Simulation summary

At the HSE06 hybrid DFT level, the (111) facet of α-zinc pyrovanadate (outermost layer O, subsurface O, O and ZnV2O, from the bulk band edges) shows a VBM depth below vacuum of 9.19 eV.

According to HSE06 hybrid DFT, Ni replacing Cd (Ni_Cd) in cubic cadmium(II) telluride has a ZPL for capture of a valence-band hole (initial charge state -1) of 1.11 eV, a relaxation energy for hole capture in charge state -1 of 0.17 eV, a mean phonon energy ħω for hole capture at q = -1 of 13 meV, a lower-bound estimate of the Huang–Rhys parameter S for hole trapping in charge state -1 of 12.6, a crossing-point barrier for nonradiative multiphonon hole capture by the center in charge state -1 of 1.31 eV and an emission peak energy for radiative hole capture in charge state -1 of 0.94 eV.

According to HSE06 hybrid DFT, In replacing Cd (In_Cd) in tetragonal ordered CdTe0.2S0.8 in No. 119 (atomic position 4e: 0, 0, 0.19) has a charge-state transition level (0/+1) referenced to the VBM of 1.36 eV and a charge-state transition level (0/+1) under the CBM of 0.02 eV.

According to HSE06 hybrid DFT, the (100) facet of orthorhombic Sr2YInS5 in No. 36 (outermost layer Sr2YInS5, subsurface Sr2YInS5, from the bulk band edges) has a VBM depth below vacuum of 5.66 eV.